Formula, Case, Method, Remark, Zn 2p3/2 CLS relative to Zn with 2 C neighbors in gaseous Zn(C2H5)2 [eV]
bare β-Si3N4(10-10), "Zn atom (in C2H5Zn; bonded to C, and to 2 N of the surface) of reacted ZnEt2 (split into C2H5Zn (on N) and C2H5 (on Si)), coverage 0.76 per nm²", PBEsol ΔSCF on r2SCAN+rVV10 geometries, not checked against measurements; other products may be lower, -1.25